First-principles data

NbZr2CN2 (space group Imm2), on the lattice of HfZr2CN2 / DFT-LDA / density of states within about 0.2 eV of the Fermi level 0.334 states/eV per atom
NiRh2Hf (space group #123) / DFT (PBEsol) / density of states within about 0.2 eV of the Fermi level 1.014 states/eV per atom / mean Fermi velocity 3.203 10⁵ m/s / shear modulus (Hill average) 113.8 GPa / Young's modulus (Hill average) 293.1 GPa / elastic constant C11 340.3 GPa / elastic constant C12 158.3 GPa